Simulation summary

* CaRhO6Br (space group P312), +2.4% biaxial strain in the (0001) plane, other dimensions held: HSE06 calculated direct band gap 2.658 eV, total energy per atom referenced to zero strain 16.19 meV/atom, mean in-plane stress σ∥ (positive = tensile) 8.964 GPa
* C7H5P (space group Pc), at 1 GPa: HISS calculated direct band gap 4.159 eV